Computed values

amorphous mixed oxide of indium, gallium and zinc in the atomic proportions 2:2:1, O atom (bonded to 1 In, 2 Ga and 1 Zn at 1.88 to 2.29 Å), pristine structure from quench run 7 by r2SCAN with semicore states (remark: such values missed their lab check; a learned potential made the glass) → quadrupole coupling C_Q of ¹⁷O -2.90 MHz
Mn-for-Ti substitution at the (100) 180° domain wall of tetragonal BaTiO3, a, b lattice-matched to SrTiO3, defect charge 0 e, position (0.5, 0.5, 0.5) in fractions of the non-polar parent unit cell, 1 defect/65 Å² of domain wall, wall constrained to stay flat while moving by LDA on r2SCAN+rVV10 geometries (remark: not checked against measurements; may not be converged with the cell's length) → barrier for the wall to step through the defect (easier direction) 0.376 eV, barrier for the wall to step through the defect (harder direction) 0.376 eV, highest overall climb for the wall to pass the defect (easier direction) 0.376 eV, highest overall climb for the wall to pass the defect (harder direction) 0.376 eV, barrier for the same area of wall without the defect 0.350 eV
Ru(CH3C(CH2)CH3)F4* → RuF4* + CH3C(CH2)CH3* on the Al-terminated RuAl(100) surface by harmonic transition-state theory on rev-vdW-DF2 (remark: this method missed its lab check on barriers; only an estimate, as no saddle converged) → log10 of the forward rate constant in s⁻¹ (200 °C) 4.6, log10 of the forward rate constant in s⁻¹ (300 °C) 6.3, log10 of the forward rate constant in s⁻¹ (400 °C) 7.5, log10 of the backward rate constant in s⁻¹ (300 °C, per site at unit coverages) 9.3
F on O's site in amorphous In-Ga-Zn oxide (In:Ga:Zn = 1:3:2), at an O site originally bonded to Ga at 1.84 Å, Zn at 1.88 Å, In at 2.22 Å, Fermi level at the conduction band minimum, against ½F2 and ½O2 by HSE06 (relaxed in HSE06) (remark: a learned potential made the glass; not checked against measurements; one site in one model) → formation energy (charge +1) -0.43 eV
Al3Sc(111), Al/Sc-terminated: cyclo[CCHCHCHCH]* → cyclo[CCCHCHCH]* + H* by r2SCAN+rVV10//rev-vdW-DF2 (remark: not checked against measurements) → reaction energy (each species adsorbed separately) -0.16 eV
amorphous mixed oxide of indium, gallium and zinc in the atomic proportions 1:1:4, O atom (bonded to 1 Ga and 2 Zn; to 1 Ga and 3 Zn without the defect; 2.65 Å from the defect) at an O vacancy holding one H (charge -1; as H on metal; the missing O was bonded to 1 In, 1 Ga and 2 Zn; nearest metals Zn at 1.6 Å, In at 1.6 Å, Zn at 2.1 Å, Zn at 2.4 Å and Ga at 2.9 Å) by HSE06 on r2SCAN geometries (remark: such values missed their lab check; a learned potential made the glass; it may ionize in a larger cell; metals trap two of the electrons, and in HSE06 such forms are almost never as stable as charge +1) → quadrupole coupling C_Q of ¹⁷O -2.81 MHz
clean amorphous InGaZnO4 surface, intact adsorbed SiMe3(NHSiMe3), at a coverage of 0.86/nm² by r2SCAN on r2SCAN+rVV10 geometries (remark: one small patch, and a learned potential made the glass; a bond of the surface opens) → shift of the vacuum level by the adsorbate (relative to the adsorbate-free surface) -1.09 eV
[Hf(C2H4NO2)(OH)3(H2O)2](aq), distorted pentagonal bipyramidal, singlet, ligand bound by 1 O on N and 1 carbonyl O, protonated at amide N; ligand, in any protonation state: acetohydroxamate by B3LYP-D4/C-PCM with no outer waters → highest harmonic wavenumber 3834 cm-1
gaseous Mo(PH3)⁻, sextet, anion of: (phosphine)molybdenum by B2GP-PLYP-D3(BJ)//ωB97X-D3(BJ) (remark: the ion is at best metastable) → electronic energy of the octet relative to the sextet 0.43 eV
acidic hydrolysis of Si(NH2)(OH)2-OSiH3 (a SiON cluster model) at the Si-O bond by H3O⁺ in aqueous solution, 3 additional explicit water molecules, 1 M etchant, associative mechanism by r2SCAN-D4/SMD//B3LYP-D4 (remark: this method missed its lab check) → Gibbs energy of the fourth transition state relative to the separated reactants (Si-O breaks, 25 °C) 20.6 kJ/mol, Gibbs energy of the product complex relative to the separated reactants (25 °C) 3.8 kJ/mol
an adatom of W on free-standing monolayer 2H-MoSe2 by rev-vdW-DF2 (remark: the same atoms are lower as another defect; such values missed their lab check) → transition level above valence band (+2/+1) -0.44 eV, transition level below conduction band (+2/+1) 1.93 eV, transition level relative to the vacuum level (+2/+1) -5.97 eV, transition level above valence band (+1/0) 0.32 eV, transition level below conduction band (+1/0) 1.17 eV, transition level relative to the vacuum level (+1/0) -5.21 eV
the reaction SiCl2CH3* → CH3* + SiCl2* on Si-terminated NiSi2(111) by optB88-vdW//rev-vdW-DF2 (remark: the same calculation in rev-vdW-DF2 missed its lab check) → activation barrier from the adsorbed reactant 1.81 eV
W(110) (clean surface), reaction [C5H7O2]* + HfCp2Cl2 → Cl* + [C5H7O2]Hf(C5H5)2Cl* (HfCp2Cl2 = dichlorobis(cyclopentadienyl)hafnium) at a full inhibitor layer of acetylacetone (enol) (bound by Hacac → C5H7O2* + ½ H2; 2.7 per nm²), 1.48 nm² surface unit cell by r2SCAN+rVV10 (remark: not checked against measurements; an unconfirmed saddle) → transition-state energy (relative to the separated reactants) 1.74 eV, activation barrier (from the adsorbed state) 2.27 eV
orthorhombic titanium monosilicide (TiSi) [Pnma], randomly placed Ti atoms on Si sites, Si-site fraction 12%, overall site fraction 6.2/100 by r2SCAN on PBEsol geometries (remark: run without spin, though such a defect may be magnetic) → rough share of the projected density of states at the Fermi level (on Ti) 97 %, rough share of the projected density of states at the Fermi level (on Si) 3 %
zinc-blende gallium(III) arsenide, O incorporated on the As sublattice, charge 0, spin 1/2, about C3v symmetry, nucleus: Ga with 3 As at 2.46 Å, with the most spin by DD-PBE0 on HSE06 geometries (remark: this charge is never the stable one) → net spin on the atom (in its Voronoi cell) 0.334 electrons
orthorhombic LuNiSn4 [Cmmm], r²SCAN meta-GGA geometry, axes labelled b, c, a from longest to shortest by LAK + Boltzmann transport with a constant mean free path (remark: not checked against measurements) → transverse orbital magnetoresistance Δρ/ρ (averaged over three axes, with field times mean free path at 100 T nm) 6.1 %, transverse orbital magnetoresistance Δρ/ρ (averaged over three axes, with field times mean free path at 1000 T nm) 110 %, longitudinal orbital magnetoresistance Δρ/ρ (averaged over three axes, with field times mean free path at 100 T nm) 2.7 %, longitudinal orbital magnetoresistance Δρ/ρ (averaged over three axes, with field times mean free path at 1000 T nm) 28 %
β-silicon nitride, N vacancy, charge +3, on the N site with 3 Si at 1.73 Å, atom: N with 3 Si at 1.66 to 1.77 Å, 2.8 Å from the defect by r2SCAN ΔSCF (remark: such values missed their lab check) → core-level N 1s binding-energy shift (relative to the same site in the perfect crystal) 2.15 eV, core-level N 1s binding-energy shift (relative to the mean over N's sites in the perfect crystal) 2.25 eV, initial-state part of the N 1s shift (relative to the same site in the perfect crystal) 2.26 eV, final-state (screening) part of the N 1s shift (relative to the same site in the perfect crystal) -0.11 eV
CoCl(CO)3···SiH2ClCH2CHCH2 product complex formed by gas-phase ligand exchange between Co(CH2CHCH2)(CO)3 and SiH2Cl2, singlet spin state by PBE0-D3(BJ)//ωB97X-D3(BJ) (remark: not checked against measurements) → enthalpy at 298 K relative to the separated reactants 21.8 kJ/mol
aqueous reaction H2O2 + H16OSi10 (SMILES O[SiH]1[SiH]2[SiH2][SiH]3[SiH2][SiH]([SiH2]2)[SiH2][SiH]1[SiH2]3) → H2O + H16O2Si10 (SMILES O[Si]1(O)[SiH]2[SiH2][SiH]3[SiH2][SiH]([SiH2]2)[SiH2][SiH]1[SiH2]3), undissociated species, c = 1 mol/L, pure H2O as implicit solvent only by ωB97M-V/SMD//B3LYP-D4 (remark: checked against only a few measurements) → Gibbs energy of reaction at 25 °C -432.5 kJ/mol, electronic energy of reaction -449.6 kJ/mol
gas-phase dissociative ionization e⁻ + SiMe2(SMe) → SiMe2 + SMe⁺ + 2 e⁻ by CCSD(T)//ωB97X-D3(BJ) (remark: not checked against measurements) → thermochemical threshold energy at 0 K 11.88 eV
an isolated pair of neutral Ne and Hf atoms, lowest electronic state found, spin-unrestricted by scalar-relativistic r2SCAN → net number of unpaired spins (2.4 Å apart) 2, net number of unpaired spins (2.6 Å apart) 2, net number of unpaired spins (2.8 Å apart) 2, net number of unpaired spins (3 Å apart) 2, net number of unpaired spins (3.25 Å apart) 2
AlMe3 adsorbed on 4H-SiC(000-1), with one H on each top C atom, coverage 1.02 per nm², intact by HSE06-D3//r2SCAN+rVV10 (remark: not checked against measurements) → adsorption energy (against half a free Al2Me6 molecule) -0.07 eV
bare Ir(111), Hf atom (in Cl3Hf; bonded to 3 Cl, and to 3 Ir of the surface) of the adsorbed product of the step HfCl4 → HfCl3* + Cl*, coverage 0.98 per nm² by RPBE ΔSCF on r2SCAN+rVV10 geometries (remark: not checked against measurements; the product may have lower forms; less sure for a transition metal in a compound) → core-level Hf 4f7/2 binding-energy shift (relative to Hf bonded to 4 Cl in gaseous HfCl4, after adding the adsorbate-free surface's work function) -3.08 eV
O vacancy in the vicinity of the a-InGa3Zn2O8/a-Al2O3 interface, 1.9 Å into the amorphous Al2O3 from interface 2, total charge +1, reaction: H in the O vacancy → the vacancy + H on a nearby anion by DFT-r2SCAN (remark: one path at one site in one model; only H's modes are counted; not checked against measurements) → zero-point correction to the forward barrier (with hydrogen) -0.072 eV, zero-point correction to the forward barrier (with deuterium) -0.051 eV, zero-point correction to the reverse barrier (with hydrogen) -0.178 eV, zero-point correction to the reverse barrier (with deuterium) -0.126 eV, zero-point correction to the reaction energy (with hydrogen) 0.106 eV, zero-point correction to the reaction energy (with deuterium) 0.075 eV
bare Cu(111), Cl atom (bonded to 3 Cu of the surface) of reacted Al2Cl6 (split into Al2Cl5 (on Cu) and Cl (on Cu)), coverage 1.14 per nm² by r2SCAN ΔSCF on r2SCAN+rVV10 geometries (remark: its lab check passed, but had no case like this; other products may be lower) → core-level Cl 2p3/2 binding energy (from the Fermi level, calibrated to one measured line) 198.23 eV
*AlH(CH3)2 + *RhCl(PF3)2 → *AlH(CH3)2Cl + *Rh(PF3)2 on the mixed Al/Rh-terminated RhAl(110) surface by RPBE//rev-vdW-DF2 (remark: a bond is so stretched that an adsorbate may be little more than its pieces; the barrier may be far too high, as the path may not begin at the reactant's lowest pose; only an estimate, as no saddle converged) → activation barrier from the separately adsorbed reactants 1.62 eV
3C-SiC:B (F-43m, [B] = 3.0×10²¹ cm⁻³, 6.25% of C sites), neutral dopants in a periodic supercell, undoped r2SCAN lattice parameters, without SOC by TASK on r2SCAN geometries (remark: not checked against measurements) → Fermi level below the valence band edge (undoped host with as many holes in rigid bands) 0.274 eV, density of states at the Fermi level (undoped host with as many holes in rigid bands) 1.5e+22 per eV per cm³
gaseous MoH2F2, name: difluorodihydridomolybdenum by PBE0-D3(BJ)//ωB97X-D3(BJ) (remark: not checked against measurements; a ground state's spin is unsure) → vertical ionization energy 9.53 eV, adiabatic ionization energy (the cation is rearranged) 9.01 eV, vertical electron affinity 0.93 eV, adiabatic electron affinity 1.35 eV, anion vertical detachment energy 2.19 eV
cubic In4AsP3 [P-43m], Cu interstitial, ordered alloy by DD-RSH-CAM + a hydrogenic model with r2SCAN's band mass (remark: a lower state may be missing; less sure for a partly filled d or f shell; this method missed its lab check) → transition level above valence band (+1/0) 1.18 eV, transition level below conduction band (+1/0) 0.00 eV
amorphous Ta2O5 surface with an OH density of 4.7 nm⁻², reaction Hf(NMe2)4 → HfC8H24N4(H2)* (in which the surface's O-H bond parts, with what it took from the surface in brackets; Hf(NMe2)4 = tetrakis(dimethylamido)hafnium) at a full inhibitor layer of trimethoxy(propyl)silane (bound by Si(nPr)(OMe)3 + H* → SiC5H13O2* + CH4O; 1.6 per nm²), 1.27 nm² surface unit cell by HSE06-D3(BJ)//r2SCAN+rVV10 (remark: not checked against measurements; one patch of a glass that a learned potential made; the slab has a lower form) → reaction energy (from the separated reactants to the adsorbed products) -0.85 eV
gaseous Si2H5(NiPr2), name: (diisopropylamino)disilane by ωB97X-D3(BJ) → longest Si-H bond length 1.492 Å, Si-Si distance 2.340 Å
gaseous Li(MeCp), name: (methylcyclopentadienyl)lithium by ωB97X-D3(BJ) → shortest Li-C distance (center to ligand) 2.078 Å, longest Li-C distance (center to ligand) 2.098 Å